## the gas-phase ligand exchange WH(O)Cl3 + SiH4 → WH2(O)Cl2 + SiH3Cl
ωB97X-D3(BJ) results
new W–H bond length in the first product: 1.68 Å
MBO(W–H) for the new bond in the first product: 0.92
Hirshfeld atomic charge of tungsten in product 1: 0.60 e
r_Si–Cl (new bond in product 2): 2.05 Å
Mayer's bond order for the new silicon-chlorine bond in the second-listed product: 1.13
Hirshfeld charge on Si in the second product: 0.34 e

## protonolysis reaction WHBr₄(g) + H₂(g) → WH₂Br₃(g) + HBr(g)
ωB97X-D3(BJ) results
new W–H bond length in the first product: 1.66 Å
MBO(W–H) for the new bond in the first product: 0.92
Hirshfeld atomic charge of tungsten in product 1: 0.35 e
r_H–Br (new bond in product 2): 1.42 Å
Mayer's bond order for the new hydrogen-bromine bond in the second-listed product: 0.99

## WH(O)F₃ + AlH₃ → WH₂(O)F₂ + AlH₂F (gas-phase ligand exchange)
ωB97X-D3(BJ) results
new W–H bond length in the first product: 1.69 Å
MBO(W–H) for the new bond in the first product: 0.95
Hirshfeld atomic charge of tungsten in product 1: 0.80 e
r_Al–F (new bond in product 2): 1.66 Å
Mayer's bond order for the new aluminum-fluorine bond in the second-listed product: 1.08
Hirshfeld charge on Al in the second product: 0.61 e